Calculated properties

Compound  Symmetry  Theory  Result
CaSiAs₂S₆  No. 148  r²SCAN  cell volume per atom 20.9 Å³/atom
CaSn4  P-3m1  r²SCAN  density ρ 5.16 g/cc; cohesive energy per atom 3.29 eV atom⁻¹; density of states at the Fermi level 0.104 per eV per atom
Li₂Se₂O₇  No. 2  derived from DFT (r²SCAN)  band gap of the r2SCAN starting point for G0W0 4.22 eV
Be₄HgSe₅  No. 33  r²SCAN  cell volume per atom 19.1 Å³/atom